We ran rev-vdW-DF2 on the band of the O-H stretch of weakly hydrogen-bonded OH bonded to Si (2 modes per cell) at the reacting site after the step Al-O-H* + HfCl4 → Al-O-HfCl3* + HCl (earlier: AlMe3 monomer binds at O-H and loses Me as CH4, then H2O replaces the grafted group's Me with OH, releasing CH4 (twice)) on α-cristobalite SiO2(101) with 4.9 single silanols per nm² (1.6 nm² cell) (remark: such values missed their lab check in r2SCAN+rVV10; the product may have lower forms) and found that its harmonic wavenumber (intensity-weighted mean) is 3606 cm-1.

When the band of the bend of SiH bonded to three Si (8 modes per cell) at the reacting site after the step Si-H* + Hf(MeCp)2Me(OMe) → Si-Hf(MeCp)2(OMe)* + CH4 on Si(100)-(2×1):H with one H bonded to each Si of every dimer (A_cell = 1.2 nm²) is calculated with r²SCAN+rVV10 (remark: the product may have lower forms), the harmonic wavenumber (intensity-weighted mean) is 626 cm-1 and the harmonic wavenumber with D in place of H is 462 cm-1.

When the band of the in-plane vibration of H bonded to three Mo (the lower in wavenumber of 2 such; one mode per cell) at the reacting site after the step NMe2* → MeN=CH2* + H* (earlier: NMe2 is adsorbed alone) on pristine Mo(110) (A_cell = 1.1 nm²) is calculated with r²SCAN+rVV10 (remark: such values missed their lab check in r2SCAN+rVV10; the product may have lower forms), the harmonic wavenumber is 742 cm-1 and the harmonic wavenumber with D in place of H is 525 cm-1.

When the band of the O-H stretch of OH bonded to Hf (one mode per cell) at the reacting site before the step O-H* + ZrCl4 → O-ZrCl3* + HCl on hydroxylated m-HfO2(-111) with 2.3 terminal and 2.3 bridging OH groups per nm² (A_cell = 1.3 nm²) is calculated with PBEsol (remark: such values missed their lab check in r2SCAN+rVV10), the harmonic wavenumber is 3703 cm-1.

When the band of the antisymmetric N-C stretch of CH3 bonded to N (mixed with the rock of CH3 bonded to N; one mode per cell) at the reacting site after the step SiMe3(NMe2) → SiMe3* + NMe2* on bare beta-Si3N4 (0001) (A_cell = 1.5 nm²) is calculated with PBEsol (remark: such values missed their lab check in r2SCAN+rVV10; the product may have lower forms), the harmonic wavenumber is 1184 cm-1.